Simulation summary

TiSe2 (C2/m), Nb substituting for Ti, 1 in 12 / r²SCAN+D3(BJ) / unit cell dimension a: 6.112 angstrom / unit-cell parameter b: 3.528 angstrom / c-axis lattice parameter: 6.566 angstrom / average distance from the dopant site to its 6 nearest neighbors: 2.581 angstrom / relative change in volume per atom: -0.119 %
K2Li2PbO4 (No. 12) / r2SCAN / unit cell dimension a: 12.14 angstrom / unit-cell parameter b: 3.377 angstrom / c-axis lattice parameter: 6.301 angstrom
TaCoNiSi3 (No. 160), substitutional Au on the Co site, 1 in 4 / r2SCAN / unit cell dimension a: 3.848 angstrom / c-axis lattice parameter: 19.67 angstrom / average distance from the dopant site to its 8 nearest neighbors: 2.664 angstrom / relative change in volume per atom: 0.953 %
ordered IrIn0.2Ga0.8 (No. 123) / r2SCAN / unit cell dimension a: 2.993 angstrom / c-axis lattice parameter: 16.13 angstrom / crystallographic density Dx: 15.57 g/cm³ / mean nearest-neighbour (NN) spacing: 2.613 angstrom / shortest interatomic distance d_min: 2.564 angstrom